{"formula": "SrNiAgGa intermetallic", "sg": "R3m, no. 160", "case": "in the SrNiCuGa lattice", "xc": "DFT-PBEsol", "remark": "without LO-TO splitting", "highest zone-center phonon frequency [cm⁻¹]": 247}
{"formula": "AgTi4 intermetallic", "sg": "I4/mmm, no. 139", "case": "shear strain of +4.5% between the [100] and [001] directions", "xc": "DFT-HSE06", "remark": "without LO-TO splitting", "highest zone-center phonon frequency [cm⁻¹]": 275}
{"formula": "AgYPd2 intermetallic", "sg": "P4/mmm, no. 123", "xc": "PET-OMat-S (machine-learned potential)", "remark": "without LO-TO splitting", "highest zone-center phonon frequency [cm⁻¹]": 184}
{"formula": "magnesium zinc telluride MgZn5Te6", "sg": "Pmm2, no. 25", "xc": "DFT-r2SCAN", "remark": "without LO-TO splitting", "highest zone-center phonon frequency [cm⁻¹]": 270}
{"formula": "TiNbZn2", "sg": "P4/mmm", "case": "+2% uniaxial strain along [100]", "xc": "DFT-PBEsol", "remark": "without LO-TO splitting", "highest zone-center phonon frequency [cm⁻¹]": 292}
{"formula": "Zn3Sn2SiP6", "sg": "C2", "case": "on the lattice of Zn3SiGe2P6", "xc": "DFT-PBEsol", "remark": "without LO-TO splitting", "highest zone-center phonon frequency [cm⁻¹]": 529}
{"formula": "manganese gallium boride Mn2GaB6", "sg": "R-3m, no. 166", "case": "in the Al2GaB6 lattice", "xc": "PET-OMat-S (machine-learned potential)", "remark": "without LO-TO splitting", "highest zone-center phonon frequency [cm⁻¹]": 837}
{"formula": "chalcopyrite AgAlSe2", "case": "uniaxial strain ε = +1% along [001]", "xc": "DFT-PBEsol", "remark": "without LO-TO splitting", "highest zone-center phonon frequency [cm⁻¹]": 352}